PBEsol on HSE06 geometries predicts that the vacancy-H pair (V_Al–H_i) in wurtzite AlN (charge +1, spin 3/2, about Cs symmetry, nucleus: Al with 4 N at 1.87 to 1.88 Å, 1.88 Å from the atom with the most spin, mean of 2 alike, the lower in isotropic coupling's size of 2 such) (remark: a state with opposed spins is lower; the ground state is unsure; the sign means little, as η is near 1) has a quadrupole coupling eQVzz/h of ²⁷Al of -2.97 MHz.
HSE06 gives the C-N pair (C_Al–N_O) in alpha-Al2O3 (charge +1, spin 1/2, about C1 symmetry, nucleus: Al with 5 O at 1.84 to 1.97 Å and 1 N at 2.05 Å, 2.05 Å from the atom with the most spin) (remark: this charge is never the stable one) a quadrupole coupling eQVzz/h of ²⁷Al of 4.21 MHz, a field-gradient asymmetry η of 0.68, a net spin on the atom (in its Voronoi cell) of 0.001 electrons, a net s spin on the atom (in its PAW sphere) of -0.001 electrons, a net p spin on the atom (in its PAW sphere) of -0.001 electrons and a net d spin on the atom (in its PAW sphere) of 0.001 electrons.